First-principles data

Crystal, Functional, Remark, Allen-Feldman thermal conductivity at 300 K [W/m-K], Thermal diffusivity at 300 K [mm²/s]
amorphous 81SnO₂-16.4GeO₂-2.6Ga₂O₃ (mol%), r2SCAN+rVV10, a learned potential made the glass; this method failed its lab check; its conductivities tend to be low, 0.772, 0.318
amorphous Si56La36Al8 oxynitride with 15% N, r2SCAN+rVV10, a learned potential made the glass; this method failed its lab check; its conductivities tend to be low, 0.679, 0.335
amorphous 40.9Ta₂O₅-54TiO₂-5.1Sc₂O₃ (mol%), r2SCAN+rVV10, a learned potential made the glass; this method failed its lab check; its conductivities tend to be low, 0.785, 0.335
amorphous Si55Zr25Ti20 oxide, r2SCAN+rVV10, a learned potential made the glass; this method failed its lab check; its conductivities tend to be low, 0.823, 0.407
amorphous Si oxynitride with 37% N, r2SCAN+rVV10, a learned potential made the glass; this method failed its lab check; its conductivities tend to be low, 1.05, 0.562
amorphous Si₂₃Te₅₁Se₂₆, r2SCAN+rVV10, a learned potential made the glass; this method failed its lab check; its conductivities tend to be low, 0.115, 0.102
amorphous Sb19Ge16S43Te22, r2SCAN+rVV10, a learned potential made the glass; this method failed its lab check; its conductivities tend to be low, 0.148, 0.117
amorphous Hf₀.₈₂Sc₀.₁₂Si₀.₀₆O₁.₁₈₁N₀.₅₀₆, r2SCAN+rVV10, a learned potential made the glass; this method failed its lab check; its conductivities tend to be low, 0.795, 0.324
amorphous 85.1SnO₂-6.4In₂O₃-8.5SiO₂ (mol%), r2SCAN+rVV10, a learned potential made the glass; this method failed its lab check; its conductivities tend to be low, 0.764, 0.318
amorphous Ga26Sb20Te54, r2SCAN+rVV10, a learned potential made the glass; this method failed its lab check; its conductivities tend to be low, 0.147, 0.122
amorphous Si70Al16Zr14 oxynitride with 38% N, r2SCAN+rVV10, a learned potential made the glass; this method failed its lab check; its conductivities tend to be low, 0.971, 0.475
"a-SiLaAlON (29.6 at.% Si, 5.1 at.% La, 1.8 at.% Al, 51.4 at.% O and 12.1 at.% N)", r2SCAN+rVV10, a learned potential made the glass; this method failed its lab check; its conductivities tend to be low, 0.845, 0.443